SCAN+rVV10 gives the (100) surface of NbMo4 (I4/m) (10.6 Å film) a density of states within about 0.2 eV of the Fermi energy of 0.859 states/eV per atom.
PBEsol gives the lanthanum platinum germanide La3Pt2Ge2 (Immm, No. 71) a density of states within about 0.4 eV of the Fermi energy of 0.855 states/eV per atom.
OFR2 gives the cobalt selenide Co9Se8 (I4/mmm, No. 139) a density of states within about 0.4 eV of the Fermi energy of 0.539 states/eV per atom.
r2SCAN predicts that IrCo2AgAl4 (R-3m) has a volume of 13.0 Å^3/atom.
LDA predicts that a neutral Ge vacancy (site 2 of 5) in Ge13Si (R3) (42-atom cell, Si-rich) (remark: doubtful: it includes the strain energy of another functional's geometry) has an E_f of 2.92 eV.
N12 gives the (110) surface of lanthanum zirconium telluride LaZrTe3 (C2/m, No. 12) (7.8 Å film) a WF of 4.20 eV.
PBEsol gives Ba2As3P3 (Cm) a polycrystalline transverse sound velocity of 2.187 km/s and a Debye temperature from elastic constants of 246.2 K.
r2SCAN gives Nb2Pt2Ag3Pd5 intermetallic (Cm, No. 8) a volume of 15.8 Å^3/atom.
HSE06 gives HgZnC4N4Se4 (P1, No. 1) a calculated largest eigenvalue gap in the neighborhood of the Fermi level of 3.552 eV and a calculated E_gap (HOMO-LUMO) of 3.552 eV.
GAM predicts that the (11-20) surface of Mg4Pd3Au intermetallic (R-3m, No. 166) (11.2 Å film) has a density of states within about 0.2 eV of the Fermi energy of 0.384 states/eV per atom.
TASK predicts that the (001) surface of CdAs2 (P41212) (5.1 Å film) has an E_vac − E_CBM of 2.78 eV.
GAM predicts that a film with its surfaces parallel to the (110) planes of Nb8Mo intermetallic (about 14 Å thick) has a WF of 4.39 eV.